formula  space group  system  theory  result
Ag2 Co1 O2 S2 Sr2  No. 139  -  GGA-PBEsol  ΔEf -1.34 eV atom⁻¹
Au1 Hg3 Pt2  No. 123  pressurized to 3 GPa  r2SCAN meta-GGA  DOS near EF (about ±0.2 eV) 0.293 states/eV per atom
Co9NiIr2  P-62m  -  r2SCAN+rVV10  ΔEf 0.00 eV atom⁻¹
Br1 Ca1 N1 Sr1  No. 164  using the SrCaNI cell parameters  HSE06 hybrid DFT  computed direct gap Eg,dir 2.787 eV